Simulation summary

Formula  Symmetry  System  Functional  Remark  Result
La3Ni4Ga2  C2/m  r2SCAN structure, axes b < c < a  PBEsol  -  ⟨vF⟩ 2.94 ×10⁵ m/s
surface reaction NH3* → NH2* + H* over Ru(0001) in the presence of 1.9 adsorbed acac groups per nm²  -  1.59 nm² cell, acac: acetylacetonate  optB88-vdW//rev-vdW-DF2  the same calculation in rev-vdW-DF2 missed its lab check on clean surfaces' barriers; the barrier may be too high, as the path starts above the reactants' lowest state  Ea from the adsorbed reactant 1.79 eV; reverse Ea relative to isolated adsorbed products 1.46 eV
α-Al2O3  R-3c  C on Al's site next to interstitial O, charge -3, C1 symmetry, atom: the defect's O, with 1 C and 2 Al as neighbours  r2SCAN  -  Einstein wavenumber ν̃_E in the stiffest direction with the remaining atoms held fixed 1125 cm^-1; Einstein wavenumber along the intermediate principal axis (all other atoms fixed) 673 cm^-1; Einstein-oscillator wavenumber ν̃_E for one atom vibrating along its axis of smallest force constant in an otherwise rigid lattice 464 cm^-1
amorphous SiO2 with 4.1 F per nm²  -  reaction SiMe3(NMe2) → SiMe3* + NMe2* (opening one of the surface's Si-O bonds; SiMe3(NMe2) = (dimethylamino)trimethylsilane), 1.45 nm² cell, gas at 10 Pa  transition-state theory on rev-vdW-DF2//r2SCAN+rVV10  this method missed its lab check on sticking probabilities; an unconfirmed saddle; one patch of a glass that a learned potential made; the slab has a lower form; with estimated vibrations  log₁₀ of the net reaction rate per surface site (s⁻¹) at 150 °C, side reactions ignored -10.2; log₁₀ of the net reaction rate per surface site (s⁻¹) at 250 °C, side reactions ignored -8.9; log₁₀ of the net reaction rate per surface site (s⁻¹) at 350 °C, side reactions ignored -8.0; log₁₀ of the net reaction rate per surface site (s⁻¹) at 450 °C, side reactions ignored -8.0